Computed values

| Formula | Space group | System | Method | Remark | Result |
|---|---|---|---|---|---|
| Cr/Ir(111) (single adatom, B step, triangular microfacet) | - | - | transition-state theory on RPBE with r2SCAN+rVV10's prefactor | the same calculation in r2SCAN+rVV10 missed its lab check on barriers; the prefactor is assumed, and may be tenfold off | rate constant k(25 °C) per path for descent of the step by the exchange mechanism 0.64 s⁻¹; rate constant k(100 °C) per path for descent of the step by the exchange mechanism 220 s⁻¹; rate constant k(250 °C) per path for descent of the step by the exchange mechanism 160000 s⁻¹; rate constant k(400 °C) per path for descent of the step by the exchange mechanism 6.5e+06 s⁻¹ |
| hydroxylated α-Al2O3(0001), with 15.3 bridging OH per nm² | - | ordered monolayer of the aminosilane C10H12F5NSi (O-H* + R-SiMe2(NMe2) → O-SiMe2R* + HNMe2, R = pentafluorophenyl), 3.41 molecules per nm², 2 per cell | rev-vdW-DF2 | not checked against measurements; includes a rearrangement of the surface | reaction energy per molecule relative to the uncoated surface and gas-phase molecules (negative = favorable) 1.12 eV; reaction energy per unit area relative to the uncoated surface and gas-phase molecules (negative = favorable) 3.8 eV/nm² |
| monoclinic ZrO2 | P2_1/c | Ga–La defect pair (GaZr–LaZr), in its lowest form at each charge | hybrid DFT (HSE06) | not checked against measurements | relaxation volume in charge state -2 with the Fermi level at the valence band maximum 10.7 Å³; relaxation volume in charge state -2 with the Fermi level at the conduction band minimum 11.9 Å³; rate of change of the formation energy with equibiaxial tensile strain in (001), charge -2, Fermi level at the top of the valence band -182 meV/%; strain derivative of the defect formation energy under uniaxial tension along [100], charge state -2, Fermi level at the VBM -133 meV/% |
| Si–Si cleavage step in silicon wet etching by aqueous OH⁻ with N(CH3)4⁺ (cluster model SiHF2-SiH3) | - | 3 further explicit waters, etchant at 1 mol/L, its parts already together, associative path | LC-ωPBE-D3(BJ)/SMD//B3LYP-D4 | this method missed its lab check | free energy of the adduct intermediate relative to the isolated reactants at 25 °C -62.3 kJ/mol; G_TS2 − ΣG(isolated reactants) at 25 °C (cleavage of the Si–Si bond and transfer of H) 7.3 kJ/mol; ΔG_PC relative to isolated reactants (T = 25 °C) -165.5 kJ/mol |
| Si2CN4 | Aea2 | Er on C's site | hybrid DFT (HSE06) | this charge state isn't settled | shortest Er–N bond length, q = +3 2.31 Å; erbium displacement from the lattice site in the +3 charge state 2.28 Å; shortest Er–N bond length, q = +2 2.19 Å; erbium displacement from the lattice site in the +2 charge state 2.45 Å; shortest Er–N bond length, q = +1 2.15 Å; erbium displacement from the lattice site in the +1 charge state 2.34 Å |
| ordered GeSe0.25S0.75 | P-1 | Ru interstitial (Ru_i), an ordered alloy | hybrid DFT (HSE06) | a lower state may be missing; a charge may not be stable; unreliable, as a larger cell changes the relaxation energy greatly; this method missed its lab check on levels | relaxation energy E_rel (hole capture, initial charge 0) 0.32 eV; average phonon energy ⟨ħω⟩ for hole trapping at a defect of charge 0 24 meV |
| AlN | - | Mg–H defect pair (Mg_Al–H_i), charge +1, spin 1/2, about Cs symmetry, nucleus: Mg with 4 N at 1.98 to 2.23 Å, part of the defect, 2.23 Å from the atom with the most spin | PBEsol on HSE06 geometries | the sign means little, as η is near 1 | C_Q(²⁵Mg) -14.0 MHz |
| orthorhombic-phase (100) Hf0.5Zr0.5O2 on top of a-SiO2 | - | O atom (bonded to 1 Si at 1.70 Å, 1 Hf at 2.11 Å and 1 Zr at 2.24 Å; 2.4 Å from the defect's centre; 0.4 Å into the orthorhombic Hf0.5Zr0.5O2 from the interface) at an O vacancy with 2 La in place of Zr and Hf beside it (charge 0; 0.8 Å into the orthorhombic Hf0.5Zr0.5O2 from the interface) in a stack | hybrid DFT (HSE06) | one small model of the interface; the alloy is an ordered stand-in | IAO partial charge on O in the ground state -0.83 e |
| Ru diffusion along the Σ9 (221)[1-10] STGB in fcc Rh | - | - | RPBE | the same calculation in r2SCAN missed its lab check | activation energy for diffusion along [1-10] (including any defect formation energy) 2.26 eV; activation energy for diffusion along [11-4] (including any defect formation energy) 2.27 eV |
| amorphous Ga-Zn oxide (Ga:Zn = 2:1) | - | O atom (neighbours Ga at 1.84 Å (which has 4 O), Zn at 1.95 Å (4 O), Ga at 1.96 Å (5 O)), defect-free, quenched sample 8, 1 eV broadening, energy scale calibrated to ZnO's measured peak | r2SCAN with half a core hole | not checked against measurements; a learned potential made the glass | O K-edge σ_abs at peak 1 of 2 1.06 Mb; O K-edge XAS peak cross-section (peak 2 of 2) 0.89 Mb |
| O_i near the interfaces of the Hf0.5Zr0.5O2/SiO2/Si(001) stack | - | 0.6 Å into the Si from interface 1, the upper (001) face of Si against SiO2, bonded to 2 Si at charge 0, bonded to 2 Si at charge -2 | HISS | one site in one model; shallow levels aren't counted; the defect moves or rebonds away from this site | most stable charge state over the full Si bandgap 0.00 e |
| (110)-oriented silicon in which every top surface atom carries one H atom | - | etch step H2O2(g) → H2O (near the surface, with no covalent bond to it) + O (on the site's own Si and its neighbour Si), with the surface's Si-Si (the named bond) parted (the first reaction of H2O2 near the Si-Si chain bond of (*Si)(*SiH)2Si(OH)), 1.25 nm² cell | r2SCAN+rVV10 | - | ZPE correction to E_ads (before reaction) 0.05 eV; ΔZPE of reaction, from isolated reactants to product 0.05 eV |
| the reaction CH3CH(CH3)OH* → CH3C(CH3)OH* + H* on Ru(0001) precovered with 4.9 C2H5 per nm² | - | 1.02 nm² cell | harmonic transition-state theory on rev-vdW-DF2 | this method missed its lab check on clean surfaces' barriers; the layer has a lower arrangement that the search missed; the search may have missed a lower arrangement of the layer; may be too fast, as any rise to the separated fragments isn't counted | log10 of the forward rate constant in s⁻¹ at 200 °C -1.0; log10 of the forward rate constant in s⁻¹ at 300 °C 1.3; log10 of the forward rate constant in s⁻¹ at 400 °C 3.0; log₁₀ of the reaction probability per gas-surface collision at 300 °C, without blocking by the layer -11.1 |
| the reaction Ru(CH3CH(CH2)CH3)Cl3* + H* → RuCl3* + CH3CH(CH3)CH3* on Al/Ru-terminated RuAl(110) | - | - | harmonic transition-state theory on optB88-vdW//rev-vdW-DF2 | the same calculation in rev-vdW-DF2 missed its lab check on barriers | base-10 logarithm of the per-site forward rate constant in s⁻¹ at 200 °C and unit coverages 3.7; base-10 logarithm of the per-site forward rate constant in s⁻¹ at 300 °C and unit coverages 5.5; base-10 logarithm of the per-site forward rate constant in s⁻¹ at 400 °C and unit coverages 6.7; log10 of the reverse rate constant in s⁻¹ at 300 °C, per site at unit coverages 8.6 |
| wurtzite GaN | P63mc | As on N's site next to Cd on Ga's site, charge 0, spin 1/2, about Cs symmetry, nucleus: As with 3 Ga at 2.27 to 2.28 Å and 1 Cd at 2.47 Å, part of the defect and with the most spin | DD-PBE0 on HSE06 geometries | - | C_Q(⁷⁵As) 222 MHz; Voronoi spin population of the atom 0.472 electrons |
| amorphous InGaO_x (In/Ga = 2/1) | - | O atom (bonded to 2 In and 1 Ga; 2.92 Å from the defect) at an O vacancy (charge 0; the missing O was bonded to 2 In and 1 Ga; nearest metals Ga at 1.7 Å, In at 1.9 Å, In at 2.4 Å, In at 3.0 Å and Ga at 3.1 Å) | HSE06 on r2SCAN geometries | such values missed their lab check; a learned potential made the glass | ¹⁷O quadrupolar coupling constant C_Q 5.62 MHz |